First-principles data

Compound	System	Method	Remark	Adsorption energy with surface reaction, referenced to the gas-phase molecule (exothermic negative) [eV]
EtOH adsorbed on bare diamond(100), with symmetric dimers (2×1)	coverage 0.99 per nm², reacted: split into C2H5O (on C) and H (on C), 1 O-H bond opened	rev-vdW-DF2//r²SCAN+rVV10	the same calculation in r2SCAN+rVV10 missed its lab check; other products may be lower	-3.35
BCl₃ on clean monoclinic ZrO₂(001)	coverage 0.93 per nm², reacted: split into BCl2 (on O and Zr) and Cl (on Zr), 1 B-Cl bond opened	rev-vdW-DF2//r²SCAN+rVV10	not checked against measurements; the surface is metastable, as it has a lower form; other products may be lower	-3.99